Calculated properties

Formula  Space group  Case  Theory  Result  experiment
NiCu2Al3  P2/m, monoclinic  -  PBE  cell length a 5.113 Å; unit cell dimension b 4.152 Å; unit-cell parameter c 7.262 Å  -
Mn2SiGe  P21  -  PBE  enthalpy of formation -0.27 eV atom⁻¹  -
perovskite-type LaRh3B  -  nitrogen-on-boron substitution, 1 in 8  SevenNet-l3i5 (machine-learned potential)  substitution energy 1.35 eV  -
rutile (titanium dioxide)  -  (001) facet, 4.4 Å film  PW91  EA 3.92 eV  TiO2 (rutile, P42/mnm): electron affinity 4 eV